First-principles data

Ga2SeS, sheet, +2% biaxial strain in its plane | DFT (PBEsol) (remark: doubtful) | CBM depth below vacuum 4.28 eV
MoReS2Te2 [Imm2] | PET-OMAD-S (machine-learned potential) | volume per atom 21.4 Å³/atom
cubic PbZrO3 [Pm-3m] | HSE06@PBE | calculated Eg 3.50 eV
Bi3As5O12 [P1, no. 1] | PBE+D3(BJ) | density 6.035 g/cc | mean nearest-neighbor separation 1.851 angstrom | average distance from the Bi site to its 3 nearest neighbors 2.157 angstrom